Q: What does PBEsol give for tetragonal HfNbN₂ (P4/mmm) (at the lattice parameters of HfZrN₂)?
A: The electronic density of states near the Fermi level (within about 0.4 eV) is 0.424 states/eV per atom.